Calculated properties

Compound & System & Method & Remark & Relaxed separation between the added N and the closest Sc [Å] & Distance from the added N to the nearest N (after relaxation) [Å] & Relaxed separation between the added N and the closest Al [Å] \\
\hline
wurtzite Al$_{0.67}$Sc$_{0.33}$N(0001) film sandwiched between two Pt(111) electrodes under short-circuit boundary conditions & 8 cation planes thick, ordered alloy with zigzag chains of the rarer cation, fcc Pt strained to fit the film, abrupt single-domain model, polarized from bottom to top, with one added N atom in the layer of cation plane 3 from the bottom, one per 55 Å², neutral cell & r2SCAN+rVV10 & not checked against measurements & 2.10 & 1.37 & 1.82 \\